{"compound": "ZnMn₂O₄", "space_group": "I4₁/amd", "system": "+2.4% [001] uniaxial strain, lateral dimensions fixed", "method": "DFT (PBEsol)", "remark": "not the ground state", "mean distance to the nearest neighbour [Å]": 1.929, "shortest distance from O to its first shell of neighbours [Å]": 1.920, "longest distance from O to its first shell of neighbours [Å]": 1.987}
{"compound": "Nd₂Fe₄Co₁₃", "space_group": "R3m", "method": "DFT (PBE)", "lattice constant a [Å]": 8.404, "lattice constant c [Å]": 12.28}